First-principles data

| crystal | space group | system | functional | remark | result |
|---|---|---|---|---|---|
| zincite (ZnO) | - | P substituting for O (P_O), total magnetic moment 0 μB for q = +1 and 1 μB for q = 0 | DFT-r2SCAN | one charge is never the lowest (negative U); the spin is unsure | mass-weighted displacement ΔQ between the charge states (+1/0) 8.63 amu^½ Å; largest displacement of an atom between the charge states (+1/0) 0.94 Å |
| N_O near the Al2O3/Al0.25Ga0.75N(0001) interface | - | 1.0 Å into amorphous Al2O3 from interface 1, Ga face (0001) of Al0.25Ga0.75N against Al2O3, site bonded to 2 Al + 1 Ga | HISS | one site in one model; includes a wider rearrangement of the stack; not converged with the cell's size; the same calculation in HSE06 missed its lab check | transition level above valence band of Al0.25Ga0.75N (+2/0) 1.60 eV |
| Al(N(CH3)2)Cl2 adsorbed on Al/Cu-terminated θ-CuAl2(101) | - | - | detailed balance with unit sticking on r2SCAN+rVV10//rev-vdW-DF2 | the same calculation in rev-vdW-DF2 missed its lab check on binding energies | log10 of the desorption rate constant in s⁻¹ (200 °C) -7.1; log10 of the desorption rate constant in s⁻¹ (300 °C) -2.8; log10 of the desorption rate constant in s⁻¹ (400 °C) 0.2 |
| monoclinic HfO2 | P21/c | Ca on Hf's site next to interstitial Cu, charge +1 | DFT-r2SCAN | - | Bader charge of O (one atom 1.6 Å from the defect's centre) -1.15 e; Bader charge of O (one atom 1.7 Å from the defect's centre) -1.17 e; Bader charge of O (one atom 2.1 Å from the defect's centre) -1.36 e; Bader charge of O (one atom 2.5 Å from the defect's centre) -1.35 e; Bader charge of O (one atom 2.7 Å from the defect's centre) -1.18 e; Bader charge of O (one atom 2.8 Å from the defect's centre, the lower in value of 2 sorts there) -1.29 e |
| gaseous ZnEt(NiPr2) | - | name: (diisopropylamido)(ethyl)zinc | binary-encounter-Bethe (BEB) theory on G0W0 levels//ωB97X-D3(BJ) | not checked against measurements | total electron-impact ionization cross section at 8 eV 0.0905 Å²; total electron-impact ionization cross section at 10 eV 0.569 Å²; total electron-impact ionization cross section at 12 eV 1.34 Å²; total electron-impact ionization cross section at 15 eV 4.24 Å²; total electron-impact ionization cross section at 20 eV 10.5 Å²; total electron-impact ionization cross section at 30 eV 19.6 Å² |
| Si(111), with one F on each top Si atom | - | etch step (*Si)SiF3 + Cl2(g) → *SiCl + SiClF3(g) (Cl2 breaking the last Si-Si back bond; once the site has reacted with 2 F2), 1.15 nm² cell | r2SCAN+rVV10 | an adsorbed atom starts beneath the surface; may include the relief of strain in an etched pit | zero-point correction to the reaction energy (from the separated reactants to the separated products) 0.02 eV |
| CH4 on clean Ge(111)-(2×2) with adatoms and rest atoms | - | molecular adsorption, coverage 0.60 nm⁻² | HSE06-D3//r2SCAN+rVV10 | the same calculation in r2SCAN+rVV10 missed its lab check | adsorption energy (negative if bound) -0.22 eV |
| amorphous indium zinc oxide with an atomic In:Zn ratio of 1:5 | - | Zn atom (bonded to 4 O; 2.85 Å from the defect) at interstitial H (charge +1; as a hydroxyl; nearest metals Zn at 2.3 Å, Zn at 2.4 Å, Zn at 2.8 Å, Zn at 2.8 Å and Zn at 2.8 Å) | DFT-r2SCAN | not checked against measurements; a learned potential made the glass; without the cell's charged background, about 0.2 eV higher per unit of positive charge; with the core hole its sign may differ | initial-state Zn 1s binding-energy shift (relative to its element's mean in the defect-free film) -0.11 eV; initial-state Zn 1s binding-energy shift (relative to the same atom without the defect) -0.02 eV |
| hydroxylated α-cristobalite SiO2(101) (single silanols, 4.9 OH/nm²) | - | band of the antisymmetric C-H stretch of CH3 bonded to C (12 modes per cell) at the reacting site after the step O-H* + Hf(OiPr)4 → O-Hf(OiPr)3* + iPrOH, supercell cross-section 1.6 nm² | DFT-PBEsol | not checked against measurements; another conformer than in r2SCAN+rVV10; the product may have lower forms; rough, from few k-points | infrared intensity (per cell, summed over both in-plane directions) 160 km/mol |
| Ru(10-10) with 1.1 F per nm² on its terrace | - | etch step *RuO + *F → RuOF(g) (the Ru is an adatom, and takes F from the terrace), 0.92 nm² cell | r2SCAN+rVV10 | not checked against measurements; its electronic state is in doubt; r2SCAN+rVV10's magnetism here may be an artefact; the open-shell product is less sure | reaction energy (to the separated products) 5.96 eV |
| rhombohedral Bi2Se3 | R-3m | Hf on Bi's site, in the growth that favours it most, with chemical potentials relative to the elements of -3.17 eV for Hf and 0 eV for Bi | r2SCAN+rVV10 with HSE06 band edges + a hydrogenic model with r2SCAN's band mass | not checked against measurements | formation energy with Fermi level at valence band top (charge 0) 0.52 eV |
| Sn at the Σ11 (113)[1-10] symmetric tilt grain boundary in fcc Rh | - | substitutional at Rh site, 1.19 solute atoms/nm² | PBEsol + Landauer transport | the same calculation in r2SCAN missed its lab check on pure metals' clean boundaries; may not be converged | specific resistance added to the clean boundary's 0.071 fΩ m²; specific resistance 0.272 fΩ m²; mean electron reflection probability 39.0 %; Landauer conductance per area 1.433 ×10¹⁵ S/m² |
| amorphous indium gallium oxide with an atomic In:Ga ratio of 2:1 | - | O atom (bonded to 1 In and 2 Ga; to 2 In and 2 Ga without the defect; 2.98 Å from the defect) at interstitial H (charge -1; as a hydroxyl; nearest metals In at 2.8 Å, In at 2.9 Å, Ga at 2.9 Å, In at 3.0 Å and In at 3.1 Å) | DFT-r2SCAN | such values missed their lab check; a learned potential made the glass; metals trap two of the electrons, and in HSE06 such forms are almost never as stable as charge +1; includes a lasting rearrangement of the glass; the sign means little, as η is near 1 | quadrupole coupling C_Q of ¹⁷O -4.11 MHz; field-gradient asymmetry η 0.98 |
| the reaction CH3OH* → CH3* + OH* on Ir(111) precovered with 1.9 hfac per nm² | - | 1.61 nm² cell, hfac: hexafluoroacetylacetonate | r2SCAN+rVV10//rev-vdW-DF2 | the same calculation in rev-vdW-DF2 missed its lab check on clean surfaces' barriers; the layer rearranges into a higher form than its reference, and a lower one may exist | reverse activation barrier from the separately adsorbed products 2.07 eV |
| α-Al2O3(0001) originally bare, then O → 2 F substitution at 0.7 per nm² | - | recoil ejection of AlF from the surface, collective outward-normal kick to AlF, 2 Al-O and 1 Al-F surface bonds, Al 1.63 Å below the highest atom, 1.37 nm² cell, 0 K | PBEsol on r2SCAN geometries | not checked against measurements | frozen-atom removal energy (to take neutral AlF far away with every atom frozen) 10.63 eV |
| gaseous AsO2Cl | - | name: chlorodioxoarsenic | binary-encounter-Bethe (BEB) theory on G0W0 levels//ωB97X-D3(BJ) | not checked against measurements | total electron-impact ionization cross section at 15 eV 0.618 Å²; total electron-impact ionization cross section at 20 eV 2.58 Å²; total electron-impact ionization cross section at 30 eV 5.50 Å²; total electron-impact ionization cross section at 50 eV 8.22 Å²; total electron-impact ionization cross section at 70 eV 8.99 Å²; total electron-impact ionization cross section at 100 eV 8.98 Å² |
| monoclinic ZrO2 | - | La–Si complex (La_Zr–Si_Zr), charge 0, spin 1/2, about C1 symmetry, nucleus: Zr with 7 O at 2.08 to 2.27 Å, 2.27 Å from the atom with the most spin | DFT-HSE06 | a lower, rearranged state exists | quadrupole coupling eQVzz/h of ⁹¹Zr -34.9 MHz; field-gradient asymmetry η 0.26; net spin on the atom (in its Voronoi cell) -0.014 electrons; net s spin on the atom (in its PAW sphere) -0.002 electrons; net p spin on the atom (in its PAW sphere) -0.001 electrons; net d spin on the atom (in its PAW sphere) -0.010 electrons |
| hexagonal GaN | - | In–Mn complex (In_Ga–Mn_Ga), charge +1, spin 3/2, about C1 symmetry, nucleus: Ga with 4 N at 1.93 to 1.97 Å, 3.21 Å from the atom with the most spin | r2SCAN on HSE06 geometries | - | quadrupole coupling eQVzz/h of ⁶⁹Ga 11.3 MHz; net spin on the atom (in its Voronoi cell) 0.014 electrons |
| the reaction CO* → C* + O* on Ni/Si-terminated NiSi(111) precovered with 8.6 CO per nm² | - | 1.16 nm² cell | optB88-vdW//rev-vdW-DF2 | the same calculation in rev-vdW-DF2 missed its lab check on clean surfaces' barriers; the surface itself rearranges; the layer rearranges into a higher form than its reference, and a lower one may exist; the barrier may be far too high, as the path may not begin at the reactant's lowest pose | reverse activation barrier from the separately adsorbed products 2.67 eV |
| monoclinic Ga2O3 | - | Ti–O complex (Ti_Ga–O_i), q = -1, 6-fold coordinated Ga site, host Ga–O bond lengths 1.94–2.07 Å | DFT-r2SCAN | such values missed their lab check | initial-state O 1s binding-energy shift from the perfect crystal (one atom 1.0 Å from the defect's centre) -1.67 eV; initial-state O 1s binding-energy shift from the perfect crystal (mean over 2 atoms 1.9 Å from the defect's centre) -0.86 eV; initial-state O 1s binding-energy shift from the perfect crystal (one atom 2.3 Å from the defect's centre) -0.12 eV; initial-state O 1s binding-energy shift from the perfect crystal (one atom 2.5 Å from the defect's centre) -0.18 eV; initial-state O 1s binding-energy shift from the perfect crystal (one atom 2.8 Å from the defect's centre) -0.97 eV; initial-state O 1s binding-energy shift from the perfect crystal (one atom 3.0 Å from the defect's centre) -0.61 eV |
| amorphous-phase ZnSnO3 | - | reaction Zn-O + H2O → Zn-OH + H-O of one molecule with one Zn-O bond, one scissile bond of 2.01 Å picked for a low-energy TS, attacked Zn centre bearing 4 O, departing O bearing 2 Sn and 1 Zn at 98° and 132° to the scissile bond | rev-vdW-DF2 on r2SCAN+rVV10 geometries | the same calculation in r2SCAN+rVV10 missed its lab check on reaction energies; a learned potential made the glass; other bonds change too; the search is unsure in glasses with a metal; includes a lasting rearrangement of the glass | reaction energy (from the free gas and the empty glass, negative if favourable) 0.11 eV |
| Pt-substitutional Os in freestanding ML 1T-PtS2 | - | - | DFT-HSE06 | such values missed their lab check | transition level above valence band (+1/0) 0.39 eV; transition level below conduction band (+1/0) 2.30 eV; transition level relative to the vacuum level (+1/0) -6.63 eV; transition level above valence band (0/-1) 1.72 eV; transition level below conduction band (0/-1) 0.97 eV; transition level relative to the vacuum level (0/-1) -5.30 eV |
| tetragonal SrTiO3 | - | Cu substituting for Ti (Cu_Ti), total magnetic moment 2 μB for q = -1 and 1 μB for q = -2 | HISS + one-dimensional multiphonon theory with HSE06 coupling | the carrier changes its orbital on the way; depends on the cell's size; may include a distortion of the host itself; from an extrapolated curve; depends on where the coupling is taken; such values missed their lab check badly, and real capture can be far faster | direct multiphonon capture cross-section at 300 K (electron capture at charge -1) 1.4e-20 cm² |
| ordered In0.75Al0.25As | P-43m | Sr substituting for In (Sr_In), atomically ordered alloy | r2SCAN+rVV10 | - | Bader charge of the Sr atom (defect charge -1) 1.41 e |